Computed values

Al_Mo at the (112)[1$\bar{1}$0] symmetric tilt grain boundary in C11b MoSi$_{2}$ (one solute per 0.82 nm² of boundary area) was studied in r²SCAN (remark: not checked against measurements), where its minimum segregation energy over all sites, relative to a substitutional site in bulk MoSi$_{2}$ (negative if bound) equals -1.52 eV.
As substituting for Si at the coincidence interface of tetragonal MoSi2(110) with Ta-terminated WC-type TaN(0001) (one solute atom per 0.71 nm², matched at 4:9 surface cells, rotated by 0.1°, TaN strained by 2.8% and 2.5%) was studied in RPBE (remark: not checked against measurements; an idealized interface, with no sites tried inside the TaN), where its minimum segregation energy over all sites, relative to a substitutional site in bulk MoSi$_{2}$ (negative if bound) equals -0.21 eV.
Si substituting for Mo at the coincidence interface of tetragonal MoSi$_{2}$(110) with Ti-terminated TiN(111) (0.71 nm² per antisite atom, 4:9 surface unit cells, rotation angle 0.1°, misfit strains of 0.9% and 0.6% taken up by TiN) was studied in r²SCAN (remark: not checked against measurements; an idealized interface, with no sites tried inside the TiN), where its minimum segregation energy over all sites, relative to a substitutional site in bulk MoSi$_{2}$ (negative if bound) equals -4.19 eV.
Within GGA-PBEsol, Sb substituting for Si at the coincidence interface of tetragonal MoSi2(110) with Si-terminated 3C-SiC(111) (one solute atom per 0.71 nm², with SiC strained -2% and -2.3% to fit a 4:9 surface-cell match at 0.1° rotation) (remark: not checked against measurements; an idealized interface, with no sites tried inside the SiC) is found to have a minimum segregation energy over all sites, relative to a substitutional site in bulk MoSi$_{2}$ (negative if bound) of -1.03 eV.
Within RPBE, S substituting for Si at the coincidence interface of tetragonal MoSi2(110) with bcc Ta(110) (one impurity atom per 1.06 nm², near-coincidence match of 3:7 surface cells, in-plane rotation 24.7°, misfit accommodated by straining the tantalum 1.4% and -3.1%) (remark: not checked against measurements; an idealized interface, with no sites tried inside the Ta) is found to have a minimum segregation energy over all sites, relative to a substitutional site in bulk MoSi$_{2}$ (negative if bound) of -1.07 eV.
Si substituting for Mo at the coincidence interface of tetragonal MoSi2(110) with N-terminated wurtzite AlN(000-1) (substituting on the most compressed Mo site, one antisite atom per 0.71 nm², matched at 4:9 surface cells, rotated by 0.1°, AlN strained by -2.8% and -3.1%) was studied in r²SCAN (remark: not checked against measurements; an idealized interface, with no sites tried inside the AlN), where its E$_{seg}$ relative to a substitutional site in bulk MoSi$_{2}$ (negative if bound) equals -5.03 eV.
C substituting for Si at the coincidence interface of tetragonal MoSi2(110) with β-Si3N4(0001) (solute substitution for Si at a distance of 2.1 Å from the interface plane, one solute per 0.53 nm², 3:1 surface-cell coincidence, 29.9° rotation, strain on Si$_{3}$N$_{4}$ 3.1% and 2.8%) was studied in r²SCAN (remark: not checked against measurements; an idealized interface, with no sites tried inside the Si3N4; the solute relaxes over 1 Å off that site), where its E$_{seg}$ relative to a substitutional site in bulk MoSi$_{2}$ (negative if bound) equals -1.18 eV.
S substituting for Mo at the coincidence interface of tetragonal MoSi2(110) with two sheets of graphene (substituting on the most open Mo site, one solute atom per 0.71 nm², matched at 4:13 surface cells, rotated by 13.9°, graphene strained by 2.1% and 1.8%) was studied in r²SCAN+rVV10 (remark: not checked against measurements; an idealized interface, with no sites tried inside the graphene; the solute relaxes over 1 Å off that site), where its E$_{seg}$ relative to a substitutional site in bulk MoSi$_{2}$ (negative if bound) equals -4.57 eV.
Within r²SCAN, S substituting for Mo at the metastable form of the coincidence interface of tetragonal MoSi2(110) with O-terminated α-quartz SiO2(0001) (one solute atom per 1.59 nm², matched at 9:7 surface cells, rotated by 19°, SiO2 strained by 4.4% and 4%) (remark: not checked against measurements; an idealized interface, with no sites tried inside the SiO2; the partner has distorted; the clean interface may be only metastable; the host has moments that may be an artifact; the solute relaxes over 1 Å off that site) is found to have a minimum segregation energy over all sites, relative to a substitutional site in bulk MoSi$_{2}$ (negative if bound) of -6.80 eV.